Computed values

optB88-vdW predicts that CaPb₂Ti₃O₉ (No. 99) (remark: doubtful: it includes the strain energy of another functional's geometry) has a ΔE_f of -3.0 eV per atom.

vdW-DF-C09 gives Ba₂InReO₆ (No. 225) (remark: doubtful: it includes the strain energy of another functional's geometry) a ΔE_f of -2.5 eV per atom.

PBE+U predicts that CsHgNiF₆ (No. 74) has a ΔE_f of -2.2 eV per atom.

GGA-PBEsol predicts that FePb₂TaO₆ (No. 225) has a ΔE_f of -1.8 eV per atom.

GGA-PBE predicts that KP2 (Fd-3m) (remark: doubtful) has a ΔE_f of 0.1 eV per atom.

r²SCAN predicts that PbHg₂S₂Se (No. 156) (remark: doubtful: it includes the strain energy of another functional's geometry) has a ΔE_f of -0.3 eV per atom.

r²SCAN gives PbCaZrSnO₆ (No. 216) (remark: doubtful: it includes the strain energy of another functional's geometry) a ΔE_f of -2.5 eV per atom.

GGA-PBEsol predicts that Ag₂Au₂SSe (No. 38) (remark: doubtful: it includes the strain energy of another functional's geometry) has a ΔE_f of 0.1 eV per atom.